Computed values

TiSiC2 (space group R3m) was studied in HSE, where its calculated band gap Eg equals 2.07 eV.
Experiment gives Ga0.5In0.5P (alloy, F-43m) a band gap of 1.92 eV (298 K, totally disordered alloy, near 1:1 Ga:In). InGaP2 (space group P3m1) was studied in GW (G₀W₀@PBE), where its calculated band gap Eg equals 1.38 eV.
Within LDA, K2NaScF6 (space group P4/mmm) (+1.6% isotropic strain within the (110) plane) (remark: doubtful) is found to have an effective mass of electrons of 4.41 m_e.
Gd2Rh12As7 (space group P-3) was studied in PBE+U, where its net spin moment equals 0.68 μB per atom.